Computed values

crystal & symmetry & case & functional & remark & result \\
\hline
HfZrO4 & Pc & Ta migration by the interstitial mechanism, an ordered alloy, path: the lowest for long-range travel along one line, charge +2 & r2SCAN & a rival form or path lies close; the supercell may bias an open shell's anisotropy; not checked against measurements & Em(ΔV/V0 = -1.5%, hydrostatic strain) 2.636 eV; Em(ΔV/V0 = +1.5%, hydrostatic strain) 2.486 eV; Em at -2% biaxial (001) in-plane strain 2.627 eV; migration energy at -1% strain under uniaxial stress along [100] 2.665 eV; migration energy at +1% strain under uniaxial stress along [100] 2.477 eV \\
amorphous InGaZnO4 capped with amorphous SiO2 (model no. 2) & - & O atom (bonded to 1 Ga at 1.84 Å and 2 In at 2.04 to 2.15 Å; 0.6 Å into the amorphous InGaZnO4 from the interface) in a stack & PBEsol ΔSCF on HSE06 geometries & atoms' shifts narrowly missed their lab check; one small model of the interface & O 1s binding energy shift relative to the average inside the amorphous InGaZnO4 0.02 eV; initial-state O 1s CLS (vs. a-InGaZnO4 interior average) -0.23 eV; electronic relaxation contribution to the O 1s BE shift from the average over interior oxygen atoms of the amorphous InGaZnO4 0.25 eV \\
two-atom system of uncharged Ni and Rb in free space & - & lowest-energy electronic solution found, vs. two non-interacting atoms & scalar-relativistic ωB97M-V & not checked against measurements & potential energy of interaction with the atoms 0.6 Å apart 933.5 eV; potential energy of interaction with the atoms 0.7 Å apart 538.3 eV; potential energy of interaction with the atoms 0.8 Å apart 301.8 eV; potential energy of interaction with the atoms 0.9 Å apart 175.5 eV; potential energy of interaction with the atoms 1 Å apart 105.9 eV; potential energy of interaction with the atoms 1.1 Å apart 65.44 eV \\
V_O in a-In-Ga-Zn-O (In:Ga:Zn = 2:1:2) & - & N = 161 atoms, sample 6 & HSE06 (relaxed in HSE06) + transition-state theory with r2SCAN prefactors & a learned potential made the glass; not checked against measurements; the highest saddle's energy is only estimated; corrected for the glass's own relaxation & common logarithm of the defect's diffusion coefficient in cm² s⁻¹, charge state +2, 100 °C -23.9; common logarithm of the defect's diffusion coefficient in cm² s⁻¹, charge state +2, 200 °C -19.2; common logarithm of the defect's diffusion coefficient in cm² s⁻¹, charge state +2, 300 °C -16.1; common logarithm of the defect's diffusion coefficient in cm² s⁻¹, charge state +2, 400 °C -14.0 \\
CH3C(CH)CH3 adsorbed on W(110) & - & - & rev-vdW-DF2 & - & total net Bader charge summed over the adsorbate atoms -0.94 e; adsorption-induced work function change at a coverage of one adsorbate per 1.14 nm² -0.51 eV; highest harmonic vibrational frequency of the adsorbate 3012 cm⁻¹ \\
amorphous phase of InGaZnO4 (3 K/ps quench) & - & Zn atom (neighbours O at 1.85, 1.94, 2.06 and 2.08 Å; nearest metal In at 2.98 Å), defect-free, melt-quenched sample 7 & HSE06 ΔSCF on r2SCAN geometries & not checked against measurements; a learned potential made the glass & Zn 2p core-level binding energy shift relative to the Zn average in the defect-free film 0.34 eV \\
hexagonal La2O3 & P-3m1 & N on O's site next to a vacancy of O, charge +1, on the O site with 4 La at 2.37 to 2.45 Å and the O site with 6 La at 2.73 Å & r2SCAN & - & La Bader charge averaged over 2 atoms located 2.1 Å from the center of the defect 2.01 e; QTAIM charge of a single La atom 2.9 Å away from the defect centre 2.06 e; O Bader charge averaged over 2 atoms located 3.0 Å from the center of the defect -1.44 e; O Bader charge averaged over 2 atoms located 3.2 Å from the center of the defect -1.38 e; O Bader charge averaged over 2 atoms located 3.3 Å from the center of the defect -1.35 e; La Bader charge averaged over 2 atoms located 3.4 Å from the center of the defect 2.06 e \\
SiBr3 on Mo(110) & - & - & rev-vdW-DF2 & some starts fell apart, so it may be short-lived & smallest bond length between Br of the adsorbate and Mo of the surface 2.67 Å; maximum Br-Si bond length within the adsorbate 2.67 Å \\